GGA-PBEsol gives Rh (111) (11.1-Å-thick slab) (remark: doubtful: it includes the strain energy of another functional's geometry) a γ_surf of 2.44 J/m^2.